Simulation summary

| Formula | Symmetry | Method | Unit-cell parameter a [Å] | Cell parameter along the c axis [Å] | Calculated density [g/cc] | avg. NN distance rNN [Å] | Minimum interatomic distance [Å] |
|---|---|---|---|---|---|---|---|
| LaTlSSe | R3m | HSE | 4.343 | 22.79 | 6.081 | 3.020 | 2.879 |